First-principles data

r2SCAN gives Pd at the Ga position (PdGa) in CuAu-I ordered In₀.₅Ga₀.₅As (q = +1, mostly random alloy modeled by alternating In/Ga (001) layers) (remark: such values missed their lab check; one k-point can split like atoms by about 0.3 eV) an initial-state As 3d binding-energy shift from the perfect crystal (one atom 2.4 Å from the defect's centre, the lower in value of 2 sorts there) of 0.19 eV, an initial-state As 3d binding-energy shift from the perfect crystal (one atom 2.4 Å from the defect's centre, the higher in value of 2 sorts there) of 0.34 eV and an initial-state As 3d binding-energy shift from the perfect crystal (mean over 2 atoms 2.5 Å from the defect's centre) of 0.46 eV. r2SCAN gives B on Ga's site next to Sn on Ga's site in zinc-blende GaAs (F-43m) (charge +1) (remark: such values missed their lab check; one k-point can split like atoms by about 0.3 eV) an initial-state As 3d binding-energy shift from the perfect crystal (one atom 1.4 Å from the defect's centre) of 0.75 eV, an initial-state As 3d binding-energy shift from the perfect crystal (mean over 2 atoms 2.9 Å from the defect's centre) of 0.46 eV, an initial-state As 3d binding-energy shift from the perfect crystal (mean over 2 atoms 3.3 Å from the defect's centre) of 0.47 eV, an initial-state As 3d binding-energy shift from the perfect crystal (one atom 3.9 Å from the defect's centre) of 0.42 eV and an initial-state As 3d binding-energy shift from the perfect crystal (one atom 4.4 Å from the defect's centre) of 0.51 eV. r2SCAN predicts that the Te-vacancy pair (TeAs–VAs) in AlAs (charge state 0) (remark: such values missed their lab check; one k-point can split like atoms by about 0.3 eV) has an initial-state As 3d binding-energy shift from the perfect crystal (mean over 2 atoms 3.5 Å from the defect's centre) of -0.03 eV, an initial-state As 3d binding-energy shift from the perfect crystal (mean over 2 atoms 3.6 Å from the defect's centre) of -0.04 eV, an initial-state As 3d binding-energy shift from the perfect crystal (mean over 2 atoms 4.2 Å from the defect's centre) of 0.08 eV, an initial-state As 3d binding-energy shift from the perfect crystal (one atom 5.2 Å from the defect's centre) of -0.11 eV, an initial-state As 3d binding-energy shift from the perfect crystal (mean over 2 atoms 5.3 Å from the defect's centre) of -0.15 eV and an initial-state As 3d binding-energy shift from the perfect crystal (one atom 5.6 Å from the defect's centre) of 0.07 eV.